Computed values

HSE06 (relaxed in HSE06) gives interstitial H in amorphous In-Ga-Zn oxide (In:Ga:Zn = 5:1:3) (168-atom sample no. 1, Fermi level at the conduction band minimum, against ½H2) (remark: a learned potential made the glass; the activation energy is too high, to judge by measurements) a lowest formation energy plus long-range migration barrier (charge +1) of 0.03 eV.

r2SCAN+SOC + Boltzmann transport with a constant relaxation time gives Li2MgTl in Fm-3m (r2SCAN structure) (remark: the same calculation in r2SCAN missed its lab check on Hall coefficients for a constant mean free path) an ordinary weak-field Hall coefficient at 295 K (negative if electron-like) of 0.475 ×10⁻¹⁰ m³/C.

LAK on r2SCAN geometries gives an H atom (neighbours Zn at 1.72 Å (which has 3 O), In at 1.91 Å (4 O); nearest O at 2.51 and 2.58 Å) at an O vacancy holding one H (charge -1; as H on metal; the missing O was bonded to 3 In and 1 Zn; nearest metals In at 2.1 Å, Zn at 2.3 Å, In at 2.5 Å, In at 2.8 Å and Ga at 3.0 Å) in amorphous InGaZnO4 (remark: such values missed their lab check, which had only other elements; a learned potential made the glass; it may ionize in a larger cell; metals trap two of the electrons, and in HSE06 such forms are almost never as stable as charge +1; includes a lasting rearrangement of the glass) a quadrupole coupling C_Q of ²H of 0.049 MHz and a field-gradient asymmetry η of 0.54.

HSE06-D3//r2SCAN+rVV10 gives GeCl4 on an initially clean TiO2(101) surface, anatase polymorph (coverage 0.86 per nm², intact) (remark: not checked against measurements; at best metastable, as a reacted form is lower in r2SCAN+rVV10) an adsorption energy (negative if bound) of -0.86 eV.

ωB97X-D3(BJ) gives the gas-phase reaction MoH2Cp2 + HOSiH2OSiH2OH → MoH(OSiH2OSiH2OH)Cp2 + H2 (second reactant: a molecular model of a pair of neighbouring silanols; surface modeled: silica) a H-H Mayer bond order (new bond in the second product) of 1.00.

transition-state theory on r2SCAN+rVV10 gives the etch step (*O)SiF3 + HCl(g) → *OH + SiClF3(g) (HCl breaking the last Si-O back bond; once the site has reacted with 2 HF) on α-cristobalite SiO2(101) with 4.9 F per nm² (1.63 nm² cell) (remark: this method missed its lab check on barriers) a log10 of the rate of crossing the barrier in s⁻¹ (from the gas at 1 Torr, per free site, 25 °C) of -16.6, a log10 of the rate of crossing the barrier in s⁻¹ (from the gas at 1 Torr, per free site, 250 °C) of -8.8, a log10 of the rate of crossing the barrier in s⁻¹ (from the gas at 1 Torr, per free site, 600 °C) of -4.5, a log10 of the rate constant of crossing the barrier in s⁻¹ (from the adsorbed state, 25 °C) of -11.4, a log10 of the rate constant of crossing the barrier in s⁻¹ (from the adsorbed state, 250 °C) of -1.8 and a log10 of the rate constant of crossing the barrier in s⁻¹ (from the adsorbed state, 600 °C) of 3.3.

B2GP-PLYP-D3(BJ)//ωB97X-D3(BJ) predicts that the gas-phase dissociative ionization e⁻ + GeCl2(NHMe2) → GeCl2 + HNMe2⁺ + 2 e⁻ (remark: not checked against measurements) has a thermochemical threshold energy at 0 K of 9.38 eV.

rev-vdW-DF2 gives subsurface interstitial H under the Al-terminated RuAl(100) surface (the most weakly bound atom of an adsorbed layer of 9.8 H atoms/nm² (7 per cell), with the others left on the surface, most stable site up to 2.15 Å deep) a height of H above the clean surface's top atoms of -1.92 Å, a distance from H to the nearest Ru of 1.69 Å, a distance from H to the nearest Al of 1.84 Å, a distance from H to the nearest other H of the layer of 2.90 Å and a Bader charge of H of -0.51 e.